Simulation summary

| compound | space group | theory | result |
|---|---|---|---|
| Sn₄Ag₃PtSr₂ | P4̄m2, no. 115 | r2SCAN | computed bandgap 0.00 eV |
| Li₂Na₂B₂O₅ | Cmcm, no. 63 | r2SCAN | avg. Bader charge (Na) 0.88 e; avg. Bader charge (Li) 0.89 e; avg. Bader charge (B) 2.40 e; avg. Bader charge (O) -1.67 e |
| IrMn₅V₆ | Immm, no. 71 | r2SCAN | Ir magnetic moment 0.43 μB |
| Y2Ni3AuSi4 | P-4m2 | r2SCAN | density of states at the Fermi energy 0.36 per eV per atom |
| Se | Cc, no. 9 | r²SCAN+rVV10 | electron effective mass in a direction tilted 2 degrees from the a axis 0.51 m_e; electron effective mass along b 0.63 m_e; effective mass of electrons at an angle of 2° to the normal of the ab plane 0.98 m_e |
| AlAu₂Cu₆ | C2/m, no. 12 | r2SCAN | unscreened intraband plasma energy 7.26 eV; smallest principal value of unscreened ħω_p 6.72 eV; plasmonic quality factor −ε_1/ε_2 at 633 nm 1.5; fraction of incident sunlight absorbed by an opaque specimen 23 %; luminous transmittance T_lum for a 10 nm thin film 37 %; energy width ΔE of the hyperbolic window 0.00 eV |
| SrCu(SO4)2 | P-1 | r2SCAN | elastic modulus c11 165 GPa; elastic modulus c12 45.9 GPa; elastic modulus c13 45.7 GPa; elastic modulus c22 101 GPa; elastic modulus c23 37.9 GPa; elastic modulus c33 78.9 GPa |
| RbTl(HF2)2 | I422 | r2SCAN | formation enthalpy -2.12 eV atom⁻¹ |
| YAg2Ga2 | I4/mmm | r2SCAN | number of electrons in occupied 4d states per Y atom 2.0; DOS-weighted average of E − E_F over occupied Y 4d states -1.98 eV; number of electrons in occupied 4d states per Ag atom 9.7; DOS-weighted average of E − E_F over occupied Ag 4d states -5.19 eV; number of electrons in occupied 4s states per Ga atom 1.2; DOS-weighted average of E − E_F over occupied Ga 4s states -6.88 eV |
| Co₈Nb₃Hf | P3m1, no. 156 | r2SCAN | saturation magnetisation μ_0M_s 0.89 T; degree of spin polarisation at the Fermi energy -17 % |
| GaZn₂Ir₃ | Cmmm, no. 65 | r2SCAN | CIELAB lightness 70; CIE a* -1; colour coordinate b* -5; C* 5 |
| Mg3Pd2Au2 | C2/m | r2SCAN | optical reflectivity R at 450 nm 54 %; optical reflectivity R at 550 nm 61 %; optical reflectivity R at 633 nm 71 %; optical reflectivity R at 650 nm 72 % |
| C₁₂H₁₄Cl₂I₄N₂Pb | P2₁/c, no. 14 | r²SCAN+rVV10 | atomic volume 15.6 A^3/atom |
| Ir₂Fe | I4/mmm, no. 139 | r2SCAN | interband contribution to ε_2 at 0.5 eV 159; interband contribution to ε_2 at 0.75 eV 108; interband contribution to ε_2 at 1 eV 81; interband contribution to ε_2 at 1.25 eV 64; interband contribution to ε_2 at 1.5 eV 53; interband contribution to ε_2 at 2 eV 40 |
| Tl2ZrI4Br2 | C2/m | r²SCAN+rVV10 shifted to the HSE06 gap | refractive index n at 20° from [100] (λ = 589 nm) 2.46; refractive index at 589 nm for light polarized along b 2.56; n at 589 nm along the indicatrix axis 18° from the crystallographic c axis 2.61 |
| Ir₃Ti₅ | P6₃/mcm, no. 193 | r2SCAN | worst-axis resistivity scaling figure of merit ρ_0 × λ 27.9 ×10⁻¹⁶ Ω m²; transport spin polarisation 3 % |